{"compound": "LaAuO2", "space_group": "R-3m", "method": "r2SCAN meta-GGA", "magnetic moment per atom [Bohr magnetons per atom]": 0.00}
{"compound": "BaMoO3", "space_group": "P4/mmm", "method": "r2SCAN+U", "magnetic moment per atom [Bohr magnetons per atom]": 0.00}
{"compound": "Tm2AsS", "space_group": "R-3m", "method": "r2SCAN meta-GGA", "remark": "4f moments left out", "magnetic moment per atom [Bohr magnetons per atom]": 0.00}
{"compound": "MnPdO4", "space_group": "P21/c", "method": "r2SCAN+U", "magnetic moment per atom [Bohr magnetons per atom]": 0.00}
{"compound": "Pd3As2Se", "space_group": "P63/mmc", "method": "r2SCAN meta-GGA", "magnetic moment per atom [Bohr magnetons per atom]": 0.00}
{"compound": "ScTi2Ru3", "space_group": "P4/mmm", "method": "DFT (PBEsol)", "magnetic moment per atom [Bohr magnetons per atom]": 0.00}
{"compound": "MgP4Te", "space_group": "Pc", "method": "r2SCAN+rVV10", "magnetic moment per atom [Bohr magnetons per atom]": 0.00}
{"compound": "Ti23N40", "space_group": "I4/mmm", "method": "r2SCAN meta-GGA", "magnetic moment per atom [Bohr magnetons per atom]": 0.00}
{"compound": "Y2NiGeO6", "space_group": "P21/c", "method": "r2SCAN+U", "magnetic moment per atom [Bohr magnetons per atom]": 0.00}
{"compound": "Fe12GaSi3", "space_group": "R-3m", "method": "r2SCAN meta-GGA", "magnetic moment per atom [Bohr magnetons per atom]": 1.71}
{"compound": "NpWO6", "space_group": "P4", "method": "r2SCAN+U", "magnetic moment per atom [Bohr magnetons per atom]": 0.00}
{"compound": "TlNbSe3", "space_group": "P212121", "method": "r2SCAN+rVV10", "magnetic moment per atom [Bohr magnetons per atom]": 0.00}
{"compound": "LaSbTe", "space_group": "Pnma", "method": "r2SCAN+rVV10", "magnetic moment per atom [Bohr magnetons per atom]": 0.00}
{"compound": "Bi2TiNbO7", "space_group": "C2", "method": "r2SCAN meta-GGA", "remark": "the magnetic order is undecided", "magnetic moment per atom [Bohr magnetons per atom]": 0.09}
{"compound": "CsCo2P2", "space_group": "I4/mmm", "method": "r2SCAN meta-GGA", "remark": "the magnetic order is undecided", "magnetic moment per atom [Bohr magnetons per atom]": 0.00}
{"compound": "In5SnO8", "space_group": "F-43m", "method": "r2SCAN+rVV10", "magnetic moment per atom [Bohr magnetons per atom]": 0.00}
{"compound": "Hf3ZrN4", "space_group": "Pm-3m", "method": "r2SCAN meta-GGA", "magnetic moment per atom [Bohr magnetons per atom]": 0.00}
{"compound": "Al3AsSe2S", "space_group": "Cm", "method": "r2SCAN+rVV10", "magnetic moment per atom [Bohr magnetons per atom]": 0.00}
{"compound": "MgZn3S4", "space_group": "I-42m", "method": "r2SCAN+rVV10", "magnetic moment per atom [Bohr magnetons per atom]": 0.00}
{"compound": "TlAuS", "space_group": "P42/nmc", "method": "r2SCAN meta-GGA", "magnetic moment per atom [Bohr magnetons per atom]": 0.00}
{"compound": "Li22BeCl24", "space_group": "P-42m", "method": "r2SCAN meta-GGA", "magnetic moment per atom [Bohr magnetons per atom]": 0.00}
{"compound": "CuCdGaS3", "space_group": "Cm", "method": "HSE06 hybrid DFT", "magnetic moment per atom [Bohr magnetons per atom]": 0.00}
{"compound": "Cu3In7", "space_group": "Im-3m", "method": "r2SCAN meta-GGA", "magnetic moment per atom [Bohr magnetons per atom]": 0.00}
{"compound": "BaB3N3F2", "space_group": "P-3", "method": "r2SCAN+rVV10", "magnetic moment per atom [Bohr magnetons per atom]": 0.00}
{"compound": "Sc2Si3", "space_group": "Fdd2", "method": "r2SCAN meta-GGA", "magnetic moment per atom [Bohr magnetons per atom]": 0.00}
{"compound": "K5V10O27F", "space_group": "Pm", "method": "r2SCAN meta-GGA", "magnetic moment per atom [Bohr magnetons per atom]": 0.00}
{"compound": "NdNiAl4Ge2", "space_group": "R-3m", "method": "r2SCAN meta-GGA", "remark": "4f moments left out", "magnetic moment per atom [Bohr magnetons per atom]": 0.00}
{"compound": "GaAl3As4", "space_group": "P-43m", "method": "r2SCAN+rVV10", "magnetic moment per atom [Bohr magnetons per atom]": 0.00}
{"compound": "K4Pd", "space_group": "Cmcm", "method": "r2SCAN+rVV10", "magnetic moment per atom [Bohr magnetons per atom]": 0.00}
{"compound": "Li2Ba3Fe4As6", "space_group": "Immm", "method": "r2SCAN meta-GGA", "magnetic moment per atom [Bohr magnetons per atom]": 0.00}
{"compound": "ferric niobate (FeNbO4)", "space_group": "P212121", "method": "r2SCAN+U", "magnetic moment per atom [Bohr magnetons per atom]": 0.00}
{"compound": "CaAs2O6", "space_group": "P-31m", "method": "r2SCAN+rVV10", "magnetic moment per atom [Bohr magnetons per atom]": 0.00}